When the reaction NbF5* → NbF4* + F* on Si-terminated NbSi2(10-12) precovered with 7.8 Cl per nm² (1.53 nm² cell) is calculated with rev-vdW-DF2 (remark: this method missed its lab check on clean surfaces' barriers; the layer has a lower arrangement that the search missed; the surface itself rearranges; counts from the reactant's rearranged layer; it binds differently on the clean surface), the change in apparent activation energy relative to the clean surface, both measured from the gas phase is 0.69 eV.
When the dissociation of adsorbed CH3CH2OH into CH2CH2OH* and H* on Ru(0001) carrying 0.6 p-cymene per nm² (1.59 nm² cell, cymene: p-cymene) is calculated with optB88-vdW//rev-vdW-DF2 (remark: the same calculation in rev-vdW-DF2 missed its lab check on clean surfaces' barriers; the clean surface's cell may differ in width), the change in apparent activation energy relative to the clean surface, both measured from the gas phase is 0.13 eV.
When the reaction Ni(dmap)2* → Ni(CH3N(CH3)CHCH(CH3)O)(dmap)* + H* on Ni/Si-terminated NiSi(111) precovered with 2.6 H per nm² (1.54 nm² cell, dmap: 1-dimethylamino-2-propoxide) is calculated with r²SCAN+rVV10//rev-vdW-DF2 (remark: the same calculation in rev-vdW-DF2 missed its lab check on clean surfaces' barriers; the clean surface was searched harder than the layer; further bonds break past the saddle), the change in apparent activation energy relative to the clean surface, both measured from the gas phase is 0.75 eV.
When the reaction Si2H6* → SiH3SiH2* + H* on Si-terminated IrSi(011) (axes b < a < c) precovered with 2.5 CH2CHCH2 per nm² (1.57 nm² cell) is calculated with optB88-vdW//rev-vdW-DF2 (remark: the same calculation in rev-vdW-DF2 missed its lab check on clean surfaces' barriers; the saddle has no imaginary mode on a rigid slab; the saddle is mainly another motion than the bond's breaking; it binds differently on the clean surface), the change in apparent activation energy relative to the clean surface, both measured from the gas phase is -0.13 eV.
When the reaction Ni(CH2CHCH2)(Cp)* → Ni(Cp)* + CH2CHCH2* on Ni-terminated δ-Ni2Si(100) (axes b < a < c) precovered with 13.4 Si per nm² (1.05 nm² cell) is calculated with optB88-vdW//rev-vdW-DF2 (remark: the same calculation in rev-vdW-DF2 missed its lab check on clean surfaces' barriers; the surface itself rearranges; it binds differently on the clean surface; the clean surface's value is doubtful), the change in apparent activation energy relative to the clean surface, both measured from the gas phase is 0.73 eV.
We ran RPBE//rev-vdW-DF2 on the reaction TaI* → Ta* + I* on Al-terminated Al3Ta(110) precovered with 17.2 Al per nm² (1.4 nm² cell) (remark: the barrier may be far too high, as the path may not begin at the reactant's lowest pose; the surface itself rearranges; only an estimate, as no saddle converged; the top lies below the separated reactants or products) and found that its change in apparent activation energy relative to the clean surface, both measured from the gas phase is -0.11 eV.
We ran rev-vdW-DF2 on decomposition of RuCl2* to RuCl* + Cl* on Ru/Si-terminated RuSi(110) in the CsCl structure type, preloaded with 14.4 Si/nm² (0.97 nm² cell) (remark: this method missed its lab check on clean surfaces' barriers; the saddle has no imaginary mode on a rigid slab; a lower path, on which other bonds change too, may exist) and found that its change in apparent activation energy relative to the clean surface, both measured from the gas phase is -1.32 eV.
When conversion of surface-bound Rh(N,N′-dimethylacetamidinato)(CO)2 into Rh(CH3NC(CH3)NCH2)(CO)2* and an adsorbed H atom on a (111) rhodium surface with a coadsorbed C2H5 layer of 5.1 per nm² (1.57 nm² cell, Me-amd: N,N'-dimethylacetamidinate) is calculated with rev-vdW-DF2 (remark: this method missed its lab check on clean surfaces' barriers), the change in apparent activation energy relative to the clean surface, both measured from the gas phase is 2.33 eV.